Computed values

1. YNiCu (Pmma): r²SCAN ΔH_f -0.3 eV/atom